O6P2Pd (Pmna, #53) / r2SCAN / energy of formation -1.87 eV/atom
Ba-Tc-Bi compound BaTc2Bi2 (I4/mmm, #139) / r2SCAN+rVV10 / energy of formation 0.01 eV/atom
RbLi6Se3 (rubidium lithium selenide) (R-3m, #166) / r2SCAN / energy of formation -1.18 eV/atom
Zr2TiI6 (zirconium titanium iodide) (P21/m, #11) / r2SCAN+rVV10 / energy of formation -0.99 eV/atom
TlYZr3S8 (thallium yttrium zirconium sulfide) (R-3m, #166) / r2SCAN+rVV10 / energy of formation -1.75 eV/atom
Rb2NiCl6 (rubidium nickel chloride) (P63mc, #186) / r2SCAN+rVV10 / energy of formation -1.48 eV/atom
NaAgF3 (sodium silver fluoride) (C2/c, #15) / r2SCAN / energy of formation -1.97 eV/atom
Ca2ZrCl8 (calcium zirconium chloride) (P21/c, #14) / r2SCAN+rVV10 / energy of formation -2.47 eV/atom
beta-NiO4U / r2SCAN+U / energy of formation -2.52 eV/atom
CaBi2Te2S2 (R-3m) / rev-vdW-DF2 / energy of formation -0.84 eV/atom
Tl3TaSe4 (thallium tantalum selenide) (P-43m, #215) / r2SCAN / energy of formation -0.62 eV/atom
Li3Co4O7 (lithium cobalt oxide) (Cm, #8) / r2SCAN+U / energy of formation -1.58 eV/atom
TaPtSi (tantalum platinum silicide) (Pnma, #62) / r2SCAN / energy of formation -0.76 eV/atom
AsO2Zr2 (P63/mmc, #194) / PBE / energy of formation -2.33 eV/atom
Li3ZnGa6 (R-3m) / r2SCAN / energy of formation -0.26 eV/atom
Rb2Y8Se9 (rubidium yttrium selenide) (R-3m, #166) / r2SCAN / energy of formation -1.89 eV/atom
ZnSO4·H2O (C2/c) / r2SCAN / energy of formation -1.43 eV/atom; vs measured: formation enthalpy -310.6 kcal/mol for ZnSO4(H2O) (298 K)
CrWN2 (chromium tungsten nitride) (Amm2, #38) / r2SCAN / energy of formation -0.63 eV/atom
La-Pt compound LaPt (Cmcm, #63) / r2SCAN / energy of formation -1.27 eV/atom; vs measured: formation enthalpy -199 kJ/mol, or -1.03 eV/atom (298 K, high temperature calorimetry)
ZrSnS4 (P2/m) / r2SCAN+rVV10 / energy of formation -1.09 eV/atom
B3C2Gd2 (Cmmm, #65) / r2SCAN / energy of formation -0.55 eV/atom
ReB2-type WB2 (P63/mmc) / PBE / energy of formation -0.37 eV/atom
MgTi8H7 (magnesium titanium hydride) (P-3m1, #164) / PBE / energy of formation -0.26 eV/atom
ScNiZn (Cmcm) / r2SCAN / energy of formation -0.48 eV/atom